{"compound": "a-SiO₂ terminated by OH at an areal density of 4.1 nm⁻²", "system": "band of the rock of CH2 bonded to C and Si (mixed with the rock of CH3 bonded to C; rock of CH2 bonded to two C; one mode per cell) at the reacting site before the step O-H* + O-Si(nPr)Cl2* → (O)2Si(nPr)Cl* + HCl (earlier: Si(nPr)Cl3 binds at O-H and loses Cl as HCl), 1.5 nm² cell", "method": "r2SCAN+rVV10", "remark": "not checked against measurements; one small patch, and a learned potential made the glass", "IR intensity per cell with the field normal to the surface [km/mol]": 4.0}
{"compound": "H-passivated Si(100)-2×1 surface made up of H–Si–Si–H dimers", "system": "band of the skeletal bend at CH bonded to two C (the lower in wavenumber of 2 such; one mode per cell) at the reacting site after the step Si-H* + CoCp2 → Si-C5H5* + CoH(C5H5), 1.2 nm² cell", "method": "rev-vdW-DF2", "remark": "not checked against measurements; the product may have lower forms", "IR intensity per cell with the field normal to the surface [km/mol]": 0.1}